YP (yttrium monophosphide) [Cmcm, no. 63] by r2SCAN => near-Fermi-level density of states (DOS, window half-width ≈ 0.2 eV) 0.055 states/eV per atom